DFT results

ximengite (bismuth(III) phosphate)
functional: DFT (r2SCAN)
energy above hull: 10 meV/atom
cohesive energy: 4.92 eV/atom
density: 5.51 g/cm³
formation energy with spin-orbit coupling: -1.986 eV/atom
expt.: density = 5.534 g/cm³ (ximengite, X-ray); BiPO4 (monoclinic, P21/c): formation enthalpy = -1173 kJ/mol